Calculated properties

amorphous In2O3 (a-In2O3), O atom (bonded to 4 In; to 3 In without the defect; 3.24 Å from the defect) at interstitial H (charge -1; as H on metal; nearest metals In at 1.9 Å, In at 1.9 Å, In at 2.7 Å, In at 2.7 Å and In at 3.4 Å) by HSE06 on r²SCAN geometries (remark: such values missed their lab check; a learned potential made the glass; usually not the lowest form at this charge; includes a lasting rearrangement of the glass) → quadrupole coupling C_Q of ¹⁷O -2.31 MHz
reaction MoCp(CO)2(NO)* → MoCp(CO)(NO)* + CO* on Mo(110) precovered with 4.6 H per nm², cell cross-section 1.75 nm^2 by rev-vdW-DF2 (remark: this method missed its lab check on clean surfaces' barriers) → activation barrier from the adsorbed reactant 0.57 eV, energy of the transition state relative to the gas-phase reactant -5.52 eV, energy of the transition state less that on the clean surface, both relative to the gas 0.07 eV
gas-phase DI process e⁻ + Rh(SiH3)(CO)3 → 2e⁻ + Rh(SiH3)(CO)2⁺ + CO by ωB97M-V//ωB97X-D3(BJ) (remark: not checked against measurements; far from the other functionals) → thermochemical threshold energy at 0 K 8.98 eV
an interstitial H2 molecule in amorphous In-Zn oxide (In:Zn = 5:1), mean over sites beside voids by HSE06 (relaxed in HSE06) + transition-state theory with r²SCAN prefactors (remark: a learned potential made the glass; not checked against measurements) → log10 of the lowest-barrier hop's rate per second (charge 0, H2 moves to another place, at 100 °C) 0.5, log10 of the lowest-barrier hop's rate per second (charge 0, H2 moves to another place, at 250 °C) 3.9, log10 of the lowest-barrier hop's rate per second (charge 0, H2 moves to another place, at 400 °C) 5.8
cassiterite (stannic oxide), point defect Al_Sn, charge 0, spin 1/2, about C2v symmetry, nucleus: Sn with 6 O at 2.03 to 2.21 Å, 2.21 Å from the atom with the most spin, mean of 2 alike by r²SCAN on HSE06 geometries → net spin on the atom (in its Voronoi cell) -0.007 electrons
oxidative attack of aqueous H2O2 on the Ge–Si bond of the Ge(OSiH3)(SiH3)2-SiH3 cluster used to model SiGe below its native oxide, reactants plus 3 explicit H2O, etchant conc. 1 M, multistep oxidative route by ωB97M-V/C-PCM//B3LYP-D4 (remark: this method missed its lab check; in ωB97M-V/SMD it lies below a neighboring minimum, so is no barrier from that side) → Gibbs energy of the first transition state relative to the separated reactants (Si-O forms and H transfer, 25 °C) 67.9 kJ/mol
an adlayer of Me-amd on Ru(0001), 1.59 nm² cell, Me-amd: N,N'-dimethylacetamidinate by rev-vdW-DF2 (remark: not checked against measurements; a forced packing, past saturation) → mean formation energy per adsorbate (4.4 per nm², against CH4(g), NH3(g) and H2(g)) 3.64 eV
pseudomorphic Mo/W(110) by rev-vdW-DF2 (remark: the same calculation in r2SCAN+rVV10 missed its lab check on wetting) → energy per atom to add monolayer 1 from the unstrained bulk metal (negative if it wets) -0.17 eV, energy per atom to add monolayer 2 from the unstrained bulk metal -0.01 eV, energy per atom to add monolayer 3 from the unstrained bulk metal -0.01 eV, change in surface energy from the first monolayer, against the bulk metal -0.37 J/m², binding energy per atom of the first monolayer against free atoms (positive if bound) 6.93 eV, energy per atom to bury the first monolayer under the substrate's top layer 0.14 eV